An In atom (bonded to 5 O; 3.82 Å from the defect) at an O vacancy (charge +2; the missing O was bonded to 2 In and 2 Ga; nearest metals In at 2.3 Å, Ga at 2.5 Å, In at 2.6 Å, Ga at 3.0 Å and Ga at 3.3 Å) in amorphous InGaZnO4 of low density (5.53 g/cm³) was studied in r²SCAN (remark: such values missed their lab check, which had only other elements; a learned potential made the glass), where its QCC C_Q for In-115 equals -245 MHz and its quadrupolar asymmetry parameter η_Q equals 0.49.